Formula  Space group  Method  Lowest optical vibration at Γ [cm⁻¹]  Highest vibration at Γ, with the longitudinal shift [cm⁻¹]
monoclinic NaBP2O7  #13  r2SCAN+rVV10  -35  1325
alpha-bismuth(III) oxide  -  r2SCAN+rVV10  40  565
trigonal ordered K1.5Na0.5BeF4  #164  r2SCAN+rVV10  10  992
TlSe-type thallium monosulfide  -  r2SCAN+rVV10  12  304